With HSE06, we obtain for Cd-site Cu in CdSnGe2O7 [Imma] (1 out of 4) (remark: doubtful: the cell's symmetry or starting geometry may have kept it from a lower structure) an avg. dopant–NN distance (8 neighbors) of 2.332 Å.
With r2SCAN, we obtain for In-site Au in intermetallic MgAgCuIn [F-43m] (1 out of 8) an avg. dopant–NN distance (8 neighbors) of 2.790 Å.
With r2SCAN, we obtain for Co-site Ag in full-Heusler Co2FeAl (25% Ag-doped) an avg. dopant–NN distance (8 neighbors) of 2.612 Å and a relative change in volume per atom of 10.96 %.
Calculations on Pt-site Lu in half-Heusler TiPtGe (6.25% Lu-doped) with r2SCAN (remark: doubtful: the cell's symmetry or starting geometry may have kept it from a lower structure) yield an avg. dopant–NN distance (8 neighbors) of 2.747 Å and a relative change in volume per atom of 2.329 %.
With r2SCAN, we obtain for Bi-site Te in Ba5Bi2O2 (barium bismuth oxide) [C2/m] (1 out of 8) (remark: doubtful: the result may have an error that comes from the set-up or the analysis) an avg. dopant–NN distance (8 neighbors) of 3.680 Å.
With r2SCAN, we obtain for B-site Se in Ir3NiB3 (iridium nickel boride) [R-3] (16.7% Se-doped) an avg. dopant–NN distance (8 neighbors) of 2.715 Å and a relative change in volume per atom of 10.51 %.
Calculations on Co-site In in Heusler MnCo2Si [Fm-3m] (25% In-doped) with PBEsol yield an avg. dopant–NN distance (8 neighbors) of 2.756 Å and a relative change in volume per atom of 18.62 %.
With PBEsol, we obtain for Eu-site Hf in EuLaI4 (europium lanthanum iodide) [C2/c] (1 out of 4) an avg. dopant–NN distance (8 neighbors) of 3.178 Å and a relative change in volume per atom of 5.292 %.
Calculations on Tl-site Mg in HgTl2SnI4 (mercury thallium tin iodide) [C2/m] (25% Mg-doped) with r2SCAN yield an avg. dopant–NN distance (8 neighbors) of 3.440 Å.
With PBEsol, we obtain for Fe-site Be in MnFe2Si (manganese iron silicide) [Fm-3m] (25% Be-doped) an avg. dopant–NN distance (8 neighbors) of 2.369 Å and a relative change in volume per atom of -1.458 %.